First-principles data

compound	system	functional	result
gas-phase oxygen transfer Ir(EtCp) + N2O → IrO(EtCp) + N2	-	ωB97X-D3(BJ)	Ir–O internuclear separation for the new bond in the first-listed product 1.71 Å; Mayer bond index for the Ir-O bond formed in the first product 2.09; Hirshfeld charge of Ir in the first product 0.16 e
transition state of the gas-phase ligand exchange Ir(acac)(CO)2 + AlI3 → IrI(CO)2 + Al(acac)I2	singlet path, step 1 of 2; acac: acetylacetonate	ωB97X-D3(BJ)	Ir-O bond length (bond that breaks during the reaction) 2.09 Å; Mayer bond order of the reaction's scissile Ir–O bond 0.48; Al-I bond length (bond that breaks during the reaction) 2.52 Å; Mayer bond order of the reaction's scissile Al–I bond 0.89; d(Ir–I) for the bond formed by the reaction 2.87 Å; Mayer bond order of the new Ir–I bond made by the reaction 0.34
the transition state of the gas-phase silylation Ir(acac)(CO)2 + SiH2Cl2 → Ir(SiHCl2)(CO)2 + Hacac	singlet path, step 2 of 2; Hacac: acetylacetone (enol), acac: acetylacetonate	ωB97X-D3(BJ)	Ir-O bond length (bond that breaks during the reaction) 2.02 Å; Mayer bond order of the reaction's scissile Ir–O bond 0.52; H-Si bond length (bond that breaks during the reaction) 2.75 Å; Mayer bond order of the reaction's scissile H–Si bond 0.05; d(Ir–Si) for the bond formed by the reaction 2.36 Å; Mayer bond order of the new Ir–Si bond made by the reaction 0.88
gas-phase reaction IrCl(CO)3 + CH3OH → Ir(CH3O)(CO)3 + HCl	-	ωB97X-D3(BJ)	Ir–O internuclear separation for the new bond in the first-listed product 1.97 Å; Mayer bond index for the Ir-O bond formed in the first product 0.71; Hirshfeld charge of Ir in the first product 0.04 e; H-Cl distance (new bond, second product) 1.28 Å; H–Cl Mayer bond order in the second product (new bond) 0.99
gas-phase protolysis Ir(acac)(CO)2 + CH3OH → Ir(CH3O)(CO)2 + Hacac	Hacac: acetylacetone (enol), acac: acetylacetonate	ωB97X-D3(BJ)	reacting Ir-O bond length in reactant 1 2.04 Å; Mayer bond order of the reacting Ir-O bond in the first reactant 0.94; Hirshfeld partial charge on the Ir atom of the first reactant 0.09 e; length of the hydrogen–oxygen bond that reacts in the second reactant 0.96 Å; MBO of the reacting H–O bond in reactant 2 0.98
gaseous IrO2Br⁺	doublet, cation of: bromodioxoiridium	ωB97X-D3(BJ)	central atom–ligand distance d(Ir–O) 1.652 Å; d(Ir–Br) 2.265 Å; angle between the Ir–Br and Ir–O bonds 114 °; oxygen–iridium–oxygen angle 132 °
transition state of the gas-phase silylation Ir(acac)(CO)2 + SiH4 → Ir(SiH3)(CO)2 + Hacac	singlet path, step 2 of 2; Hacac: acetylacetone (enol), acac: acetylacetonate	ωB97X-D3(BJ)	Ir-O bond length (bond that breaks during the reaction) 2.04 Å; Mayer bond order of the reaction's scissile Ir–O bond 0.46; H-Si bond length (bond that breaks during the reaction) 2.00 Å; Mayer bond order of the reaction's scissile H–Si bond 0.19; d(Ir–Si) for the bond formed by the reaction 2.37 Å; Mayer bond order of the new Ir–Si bond made by the reaction 0.93
gaseous Ir(hfac)3	hfac: hexafluoroacetylacetonato	PBE0-D3(BJ)	central-atom-to-ligand Ir-O distance 1.995 Å; intrinsic atomic orbital (IAO) charge of the central Ir atom 1.30 e; q_Bader(Ir), central atom 1.69 e